Calculated properties

HSE06 run on rhombohedral B3Ba3InO9(11-20) surface [R-3], outermost layer half a plane of Ba2O2, subsurface Ba, from the bulk band edges finished: electron affinity χ = -0.90 eV
r²SCAN+U run on tetragonal lithium calcium uranium fluoride (LiCaUF8) [I-4], (101) slab, outermost layer F, subsurface F and F, from the bulk band edges finished: electron affinity χ = 6.68 eV